Within DFT-PBEsol, Ti5Nb2N7 (C2/m) (C2/m order with 33% unlike pairs) is found to have an electronic density of states near the Fermi level (within about 0.4 eV) of 0.422 states/eV per atom.

Ca2Au3Sb3O8 (R32) was studied in DFT (r2SCAN), where its electronic density of states near the Fermi level (within about 0.4 eV) equals 0.341 states/eV per atom.

Ir4Pd4GeSi7 (Pm) was studied in DFT-PBEsol, where its electronic density of states near the Fermi level (within about 0.4 eV) equals 0.240 states/eV per atom.

Bi7AsTe4 (P3m1) was studied in WC, where its electronic density of states near the Fermi level (within about 0.4 eV) equals 0.464 states/eV per atom.

TaVN2 (P3m1) (-1% uniaxial strain along [0001]) was studied in WC, where its electronic density of states near the Fermi level (within about 0.4 eV) equals 0.554 states/eV per atom.

Ru2PtAg (P3m1) was studied in DFT-PBEsol, where its electronic density of states near the Fermi level (within about 0.4 eV) equals 0.683 states/eV per atom.

Within DFT-PBEsol, Zr3W2Si3 (P6_3/mcm) (+5.4% shear strain between [11-20] and [1-100]) is found to have an electronic density of states near the Fermi level (within about 0.4 eV) of 0.523 states/eV per atom, a strain energy of 12.37 meV atom⁻¹ and a tangential stress of 4.667 GPa.

In4AlGaN3P3 (P3m1) was studied in PW91, where its electronic density of states near the Fermi level (within about 0.4 eV) equals 0.081 states/eV per atom.